Calculations on an O atom (bonded to 2 In, 1 Ga and 1 Zn; 3.04 Å from the defect) at interstitial H (charge -1; as H on metal; nearest metals Zn at 1.8 Å, In at 1.8 Å, Ga at 2.3 Å, Zn at 2.6 Å and In at 3.5 Å) in amorphous multicomponent oxide with In, Ga and Zn cations in a mole ratio of 3:1:2 with DFT-r2SCAN (remark: not checked against measurements; a learned potential made the glass; usually not the lowest form at this charge; without the cell's charged background, about 0.2 eV higher per unit of positive charge; with the core hole its sign may differ) yield an O 1s binding energy shift in the initial-state approximation, relative to the O mean in the pristine film of 0.43 eV and a ΔE_B(O 1s, initial state) with respect to the same site in the defect-free cell of 0.17 eV.
Calculations on iron-doped tetragonal Hf0.5Zr0.5O2 (space group P42/nmc) with Fe on 18.8% of its cation sites and compensating vacancies on 4.69% of its O sites (stress-free, Hf13Zr13Fe6O61 SQS supercell, one configuration) with r2SCAN+rVV10 (remark: the tetragonal cell is distorted, and is tetragonal only on average) yield a mean Bader net atomic charge on iron of 1.86 e, a mean Bader net atomic charge on hafnium of 2.73 e, a mean Bader net atomic charge on zirconium of 2.68 e and a mean Bader net atomic charge on oxygen of -1.33 e.
With PBEsol + Landauer transport, we obtain for Cl segregated to the Σ17 (530)[001] symmetrical tilt grain boundary in body-centered cubic Mo (dopant on Mo site, 1.15 dopant atoms/nm²) (remark: the same calculation in r2SCAN missed its lab check on pure metals' clean boundaries; may not be converged) a segregation-induced change in GB specific resistance of 0.041 fΩ m², a resistance-area product of 0.852 fΩ m², a mean probability of electron backscattering at the interface of 51.3 % and a specific Landauer conductance (per unit area) of 0.6020 ×10¹⁵ S/m².
Calculations on wurtzite Al0.75Sc0.25N with Si on 12.5% of the cation sites and compensating vacancies on 4.17% of the cation sites (stress-free, one quasi-random Al28Sc12Si6N48 cell) with DFT-HSE06 yield a longitudinal bulk acoustic wave velocity along the c axis, open circuit of 9.32 km s⁻¹.
Calculations on an O vacancy holding one H in amorphous Ga2O3 with HSE06 (relaxed in HSE06) (remark: a learned potential made the glass; not checked against measurements) yield a σ over sites of the H insertion energy per atom, from H2 gas into the vacancy, empty charge state 0, filled charge state +1, E_F = CBM of 0.33 eV and a σ over sites of the H insertion energy per atom, from H2 gas into the vacancy, empty charge state +2, filled charge state +1, E_F = CBM of 0.50 eV.
Calculations on an S atom (in F3S; bonded to 3 F, and to Ni of the surface) of reacted SF6 (split into F3S (on Ni) and 3 × F (on Si)) on bare NiSi(010), in the setting Pnma, whose b is the shortest axis (coverage 0.89 per nm²) with RPBE ΔSCF on r2SCAN+rVV10 geometries (remark: its lab check passed, but had no case like this; the thin slab distorts; the surface is metastable, as it has a lower form; other products may be lower) yield a S 2p3/2 core-level binding energy (CLBE, Fermi-level reference, aligned to one measured peak) of 167.33 eV.
Calculations on the reaction P-O + NH3 → P-NH2 + H-O of one molecule with one P-O bond in phosphosilicate glass with one P to eight Si (modelled as Si32P4O74) (at one 1.55 Å bond picked as typical, with the attacked P bonded to 4 O, and the leaving O to 1 P and 1 Si at an angle of 147° to the bond) with rev-vdW-DF2 on r2SCAN+rVV10 geometries (remark: not checked against measurements; the glass is a bond-switching model) yield an energy of the pre-reaction complex relative to the gas-phase molecule and the bare glass of -0.25 eV.
Calculations on Ge replacing N (GeN) in β-Si3N4 (charge -1, on the N site with 3 Si at 1.73 to 1.74 Å, atom: Si with 3 N at 1.75 to 1.77 Å and 1 Ge at 2.21 Å, 1.8 Å from the defect) with DFT-r2SCAN yield a net Bader charge on Si in the ground state of 2.29 e and a change in Si Bader charge relative to the perfect crystal of -0.82 e.
Calculations on Zn substituting for Al at the Σ3 (112)[1-10] symmetric tilt grain boundary in CsCl-type RuAl (substituting on the most open Al site, one solute atom per 0.87 nm²) with DFT-r2SCAN (remark: not checked against measurements; the host has moments that may be an artifact) yield a segregation energy relative to a substitutional site in bulk RuAl (negative = favorable segregation) of -0.15 eV.
Calculations on subsurface interstitial N under the Si-terminated hexagonal MoSi2(10-11) surface (N coverage of 1.4 atoms/nm², most favorable site at most 2.15 Å beneath the surface) with BEEF-vdW on rescaled rev-vdW-DF2 geometries (remark: the same calculation in rev-vdW-DF2 missed its lab check on pure metals) yield a formation energy of absorbed N from gas-phase NH3 with 3/2 H2(g) as by-product (negative means exothermic) of 1.59 eV and an energy relative to adsorbed N of 1.15 eV.
With scalar-relativistic r2SCAN, we obtain for a single gas-phase pair of neutral Rh atoms (lowest electronic state identified) an excitation energy from the lowest to the next electron configuration found at 1.5 Å of 0.27 eV, an excitation energy from the lowest to the next electron configuration found at 1.6 Å of 0.65 eV, an excitation energy from the lowest to the next electron configuration found at 1.8 Å of 0.39 eV and an excitation energy from the lowest to the next electron configuration found at 2 Å of 0.26 eV.
Calculations on polar orthorhombic (Pca21) HfO2 with La on 12.5% of the cation sites and compensating vacancies on 3.12% of the O sites (fully relaxed (zero stress), one Hf28La4O62 SQS realization, single ferroelectric domain, Voigt axes 1 ∥ long lattice vector and 3 ∥ P counted from fluorite) with DFT (LDA) (remark: not checked against measurements; the polar phase is strongly distorted) yield a d33 of 1.0 pm/V, a d31 of -0.7 pm/V, a d32 of -2.8 pm/V, a d15 of 3.2 pm/V, a d24 of 10.6 pm/V and a substrate-clamped piezoelectric response d33,f along c of -0.32 pm/V.
With RPBE//rev-vdW-DF2, we obtain for the reaction CH2CH2OH* + O* → CHCH2OH* + OH* on Ru(0001) a ΔE‡ from the separately adsorbed reactants of 1.42 eV.
With DFT-PBEsol, we obtain for Fe_2 cluster on the clean Ti-terminated TiN(111) surface (most stable configuration found, no reaction with the surface) (remark: the same calculation in r2SCAN+rVV10 missed its lab check; the slab's magnetism may be an artefact) an energy gain per atom on clustering of isolated adatoms (positive if clustering is favorable) of 0.19 eV, a dissociation energy for loss of one atom as an isolated adatom of 0.37 eV, a ΔE per atom relative to bulk metal of 0.79 eV and a binding energy per atom relative to free atoms (positive = bound) of 4.87 eV.
With ωB97M-V//r2SCAN+rVV10, we obtain for the reaction Li* + F* + Ga(NMe2)3(g) → Li(NMe2)* + GaF(NMe2)2(g) at a top Li atom (originally bonded to 5 F) on (100) facet of LiF (1.18 nm² slab cell) (remark: not checked against measurements) a reaction energy of ligand uptake of 2.24 eV.
With CCSD(T)//ωB97X-D3(BJ), we obtain for the gas-phase ion-pair formation e⁻ + dmp → (CH3)2NCH2CHCH2⁺ + H⁻ + e⁻ (parent molecule: 3-dimethylaminopropyl radical) (remark: not checked against measurements) a thermochemical threshold at 0 K of 8.40 eV.